defect stannite ZnGa2S4: calculated and measured properties

Lattice constant a
- lab: 5.297 Å (tetragonal, powder, XRD)
- calculated, GGA-PBEsol: 5.153 Å
- calculated, r²SCAN: 5.19 Å
- calculated, HSE: 5.205 Å
- calculated, PBE+D3(BJ): 5.167 Å
- calculated, r²SCAN+D3(BJ): 5.16 Å